DFT results

Compound  Symmetry  Case  Theory  Remark  Surface formation energy [J/m^2]
ordered K1.5Na0.5SeO4 (310)  C2/c  terminated at a different atomic plane  r2SCAN  may be polar  0.74